Calculated properties

crystal; space group; functional; result
orthorhombic gallium oxychloride; Pmmn, #59; r2SCAN+rVV10; "average vibrational frequency of the gallium atoms 216 cm⁻¹; average vibrational frequency of the oxygen atoms 470 cm⁻¹; average vibrational frequency of the chlorine atoms 202 cm⁻¹"
6H-barium ruthenate; P6_3/mmc, #194; r²SCAN; "average vibrational frequency of the barium atoms 100 cm⁻¹; average vibrational frequency of the ruthenium atoms 237 cm⁻¹; average vibrational frequency of the oxygen atoms 366 cm⁻¹"
tetragonal Ca2BiH; P4/nmm, #129; r²SCAN; "average vibrational frequency of the calcium atoms 158 cm⁻¹; average vibrational frequency of the bismuth atoms 72 cm⁻¹; average vibrational frequency of the hydrogen atoms 799 cm⁻¹"
cubic CrSbTe; P2_13, #198; r²SCAN; "phonon band center 146 cm⁻¹; ΘD from the first moment of the phonon DOS 280 K; width of the widest forbidden frequency range between phonon bands 41 cm⁻¹; zero-point energy 27.2 meV/atom; specific heat capacity at constant volume cV (T = 298 K) 0.237 J g⁻¹ K⁻¹"